- PdAu, (11-20)-oriented film, roughly 8 Å in thickness, a {110} face of the cubic parent, outermost palladium substituted with platinum: GGA-PBEsol mean nearest-neighbour distance 2.717 Å, thickness between the outermost atoms 7.083 Å, substituent–host NN distance in the slab 2.659 Å
- α-quartz GeO2 [P3221], (0001) surface, 9.5 Å film: GGA-PBEsol mean nearest-neighbour distance 1.763 Å, geometric slab thickness excluding atomic radii 7.358 Å, minimum nearest-neighbour distance 1.743 Å
- tetragonal CoAuAgGa(110) [P4mm, #99], slab thickness = 8.2 Å: GGA-PBEsol mean nearest-neighbour distance 2.509 Å, geometric slab thickness excluding atomic radii 6.625 Å, minimum nearest-neighbour distance 2.298 Å
- B2 NiAl(110) [Pm-3m, #221], slab thickness = 4.0 Å: GGA-PBEsol mean nearest-neighbour distance 2.449 Å, geometric slab thickness excluding atomic radii 2.145 Å, minimum nearest-neighbour distance 2.449 Å
- ZrSeTe [P3m1], sheet, 3 layers: PBE+D3(BJ) mean nearest-neighbour distance 2.751 Å, thickness between the outermost atoms 16.13 Å, average layer spacing d_avg 6.355 Å
- rhombohedral ordered AlP₀.₅As₀.₅(11-20) [R3m, #160], slab thickness = 9.9 Å: GGA-PBE mean nearest-neighbour distance 2.386 Å, geometric slab thickness excluding atomic radii 8.557 Å, minimum nearest-neighbour distance 2.334 Å
- trigonal Sn₂GeSeTe₂(11-20) [P3m1, #156], slab thickness = 4.3 Å: GGA-PBE mean nearest-neighbour distance 2.787 Å, geometric slab thickness excluding atomic radii 2.092 Å, minimum nearest-neighbour distance 2.581 Å
- trigonal FeNiTe₂(11-20) [P-3m1, #164], slab thickness = 7.8 Å: GGA-PBEsol (remark: doubtful) mean nearest-neighbour distance 2.478 Å, geometric slab thickness excluding atomic radii 7.795 Å, minimum nearest-neighbour distance 2.467 Å
- trigonal Al₂NP(11-20) [P3m1, #156], slab thickness = 12.2 Å: GGA-PBE mean nearest-neighbour distance 1.997 Å, geometric slab thickness excluding atomic radii 11.61 Å, minimum nearest-neighbour distance 1.817 Å
- Ag, (111)-oriented film, thickness ~9 Å, Fe replacing the outermost Ag atoms: GGA-PBEsol mean nearest-neighbour distance 2.710 Å, thickness between the outermost atoms 6.643 Å, substituent–host NN distance in the slab 2.710 Å
- orthorhombic TiAl₂N₃(010) [Pmmn, #59], slab thickness = 6.1 Å: GGA-PBEsol mean nearest-neighbour distance 2.010 Å, geometric slab thickness excluding atomic radii 4.305 Å, minimum nearest-neighbour distance 1.978 Å
- LaPd2Ge2 [I4/mmm], (100) surface, 6.6 Å film: GGA-PBE mean nearest-neighbour distance 2.639 Å, geometric slab thickness excluding atomic radii 4.676 Å, minimum nearest-neighbour distance 2.459 Å
- Ti2S3Se [Cm], sheet, 2 layers: PBE+D3(BJ) mean nearest-neighbour distance 2.425 Å, thickness between the outermost atoms 9.129 Å, average layer spacing d_avg 5.958 Å
- orthorhombic PtSn₄(110) [Ccce, #68], slab thickness = 5.6 Å: GGA-PBEsol mean nearest-neighbour distance 2.674 Å, geometric slab thickness excluding atomic radii 4.690 Å, minimum nearest-neighbour distance 2.651 Å
- galena (PbS) [Fm-3m, #225], (001)-oriented surface, slab thickness = 14.9 Å: r2SCAN meta-GGA mean nearest-neighbour distance 2.835 Å, geometric slab thickness excluding atomic radii 11.75 Å, minimum nearest-neighbour distance 2.793 Å
- monoclinic Co₄Pd₃(100) [C2/m, #12], slab thickness = 15.6 Å: GGA-PBEsol mean nearest-neighbour distance 2.462 Å, geometric slab thickness excluding atomic radii 15.04 Å, minimum nearest-neighbour distance 2.358 Å